| compound | symmetry | system | observed | theory | result |
|---|---|---|---|---|---|
| beta-Ga2Se3 | Cc | temperature: 300 | Ga2Se3 (sphalerite, F-43m): thermal conductivity 0.51 W/(m K) (300 K, lattice part) | HSE06 | BTE-predicted c-direction phonon thermal conductivity κph at 300 K in HSE06 6.03 W/m-K |
| alpha-CaF2 | - | - | density 3.18 g/cm³ (natural), cohesive energy 5.35 eV per atom | r2SCAN+rVV10 | density ρ 3.26 g cm⁻³; E_hull (compound itself excluded from the hull) -1358 meV atom⁻¹; cohesive energy 5.62 eV/atom |
| AgZnGaTe3 | Cm | - | - | r²SCAN | atomic volume 30 A^3/atom |
| AgZnInSe3 | Cm | start: r²SCAN, carriers: holes | - | G0W0 from r2SCAN, with spin-orbit coupling where it matters, at 300 K | valence-band density of states mass from G₀W₀ 1.75 m0 |
| Sr3Fe3SbSi2O14 | P321 | - | - | PBEsol+DMFT at 600 K with no U on the anions, paramagnetic, at long wavelengths | n(ω→0) from DMFT 1.82 |
| TlPr4Te3 | I4/mmm | - | - | r2SCAN+rVV10 | density ρ 7.32 g cm⁻³; E_hull (compound itself excluded from the hull) -12 meV atom⁻¹; electronic density of states at the Fermi level N(EF) 0.32 per eV per atom |
| CdIn5O8 | F-43m | - | - | r²SCAN | ΔHf -1.7 eV/atom |
| NaInSe2 | Fd-3m | - | - | r2SCAN+rVV10 | ΔHf -1.0 eV/atom |